| compound | symmetry | case | experiment | theory | result |
|---|---|---|---|---|---|
| (101) ZrNb2 surface | I4/mmm, #139 | - | - | DFT (r2SCAN) | surface energy 1.86 J/m2 |
| Tl2TeO2F4 | C2/m, #12 | - | - | HSE06+D3 | volume 19.1 Å³/atom |
| BaMgO2 | P3121 | interstitial Co | - | r²SCAN, against HSE06's band edges | defect's donor level, below the conduction-band bottom 0.86 eV; defect's deepest level, from the nearer band edge 2.27 eV |
| O'3-sodium nickel oxide | - | - | - | DFT-PBEsol | net magnetic moment 0.00 μB/atom |
| (10-11) Cu4SbP10 surface | R3m, #160 | - | - | RPBE | adsorption energy of H by RPBE -0.22 eV |
| Cs2Y2Sb2Se9 | C2/m, #12 | - | - | hybrid DFT (HSE06) | theoretical band gap 1.46 eV |
| Li2CoAlO4 | C2/m | - | - | r²SCAN+rVV10 | density 4.31 g/cm³; energy above competing phases 0 meV/atom; cohesive energy 5.33 eV/atom |
| AgGaTeSe | I212121, #24 | F at an interstitial site | - | r²SCAN+rVV10, against HSE06's band edges | defect's donor level, below the conduction-band bottom 1.13 eV; defect's acceptor level, above the valence-band top 0.20 eV; defect's deepest level, from the nearer band edge 0.20 eV |
| (10-1) SrCaMgSi2O7 surface | P21, #4 | - | - | DFT (r2SCAN) | surface energy 1.03 J/m2 |
| Ca3Al3SbSi2O14 | P321 | - | - | DFT (r2SCAN) | depth of the self-trapped hole's level 2.78 eV; hole self-trapping energy 1.22 eV |
| Sc3Hf2Sb3 | P63/mcm, #193 | - | - | r²SCAN+rVV10 | volume 22.2 Å³/atom |
| ZrTaSi | I4/mmm, #139 | - | - | DFT (r2SCAN) | density 9.16 g/cm³; energy above competing phases 17 meV/atom; cohesive energy 6.87 eV/atom; states at Fermi level 0.45 per eV per atom |
| Sc5Pd3 | P63/mcm, #193 | - | - | DFT (r2SCAN) | formation energy -0.69 eV/atom |
| (100) TiV2O7 surface | Pa-3, #205 | - | - | DFT (r2SCAN) | surface energy 0.39 J/m2 |
| NaLuTe2 | R-3m, #166 | - | - | r²SCAN+rVV10 | shear modulus 24 GPa; Young's modulus 58 GPa |
| Pd8SbAs2 | C2/m | - | - | DFT (r2SCAN) | formation energy -0.39 eV/atom |
| Ta3AlC2 | P63/mmc | - | - | DFT (LDA) | net magnetic moment 0.00 μB/atom |
| tetragonal hafnium oxide | - | - | HfO2 (phase not stated): cohesive energy 7.98 eV per atom (atomization enthalpy at 298 K, from measured heats, thermochemical cycle); HfO2 (tetragonal, P42/nmc): density 10010 kg/m³ | DFT (r2SCAN) | density 10.58 g/cm³; energy above competing phases 49 meV/atom; cohesive energy 7.80 eV/atom |
| (01-11) Sc2AgZn16 surface | R3m, #160 | - | - | DFT (r2SCAN) | surface energy 1.20 J/m2 |
| CsGaS3 | P21/c, #14 | - | - | DFT (r2SCAN) | electronic permittivity by r2SCAN 3.70 |
| (210) MoSI surface | F-43m, #216 | - | - | DFT (r2SCAN) | surface energy 0.44 J/m2 |
| CsBC2F8 | P21/m | (11-1) surface | - | DFT (r2SCAN) | surface energy 0.09 J/m2 |
| (100) Mg8Hg8Zn16OS31 surface | Cm, #8 | - | - | DFT (r2SCAN) | surface energy 0.49 J/m2 |
| Pb7BeSn24Te32 | R3m, #160 | - | - | DFT (r2SCAN) | net magnetic moment 0.00 μB/atom |